First-principles data

When C7H5P (space group Pc) is calculated with r2SCAN+D3(BJ), the average nearest-neighbor distance at the 2-coordinate P site is 1.726 angstrom. We ran r2SCAN+D3(BJ) on C2P4O4Se3 (space group C2/c) and found that its average nearest-neighbor distance at the 2-coordinate P site is 1.885 angstrom.